Calculated properties

formula; symmetry; case; experiment; functional; result
CoNi4; C2/m; -; -; DFT-PBEsol; shortest interatomic distance 2.436 Å
tistarite (Ti2O3); -; -; formation enthalpy = -1521 kJ/mol, or -3.153 eV/atom (trigonal, 298 K); DFT-PBEsol; heat of formation -3.03 eV/atom
hexagonal-diamond Ge; -; (0001) slab, 9.9 Å film, hydrogen-capped; -; vdW-DF-cx; conduction band minimum below the vacuum level 4.14 eV
WCrS2Se2; P3m1; neutral W-on-Cr antisite (WCr), 24-atom cell; -; PBE+D3(BJ); "mean outward relaxation of the nearest neighbours around the defect 0.077 Å; displacement d_max of the most displaced host atom 0.085 Å"